* orthorhombic B₄ReY(211) (space group Pbam): r²SCAN γ_surf 2.31 J/m²